| Compound | Space group | System | Functional | Result |
|---|---|---|---|---|
| monoclinic V₂Se₉ (vanadium selenide) | C2/c | at 300 kelvin | r²SCAN+rVV10 | median speed (heat carriers along the worst direction) 1.0 km/s; median lifetime (heat carriers along the worst direction) 19 ps |
| orthorhombic SrY₂S₄ (strontium yttrium sulfide) | Pnma | at 300 kelvin | r²SCAN | median speed (heat carriers along the worst direction) 1.9 km/s; median lifetime (heat carriers along the worst direction) 10 ps |
| monoclinic TaOI₂ | C2/m | at 300 kelvin | r²SCAN+rVV10 | median speed (heat carriers along the worst direction) 1.0 km/s; median lifetime (heat carriers along the worst direction) 73 ps |
| W2Se3S | P-6m2 | at 600 K | r²SCAN+rVV10 | median speed (heat carriers along the best direction) 2.3 km/s; median lifetime (heat carriers along the best direction) 29 ps |